Computed values

formula, case, theory, remark, "change from the bulk in the spacing between cation layers 1 and 2 (counted from the surface, mean of both faces) [%]", "change from the bulk in the spacing between cation layers 2 and 3 (counted from the surface, mean of both faces) [%]"
"freestanding ZrO2 membrane with (112) faces and 4 cation layers, derived from the tetragonal P42/nmc polymorph", "clean slab, indexed to a 3.6 × 3.6 × 5.2 Å bulk cell", r2SCAN+rVV10, "this method missed its lab check; the film left that phase as it relaxed, and what it became depends on the search", -36.0, 42.0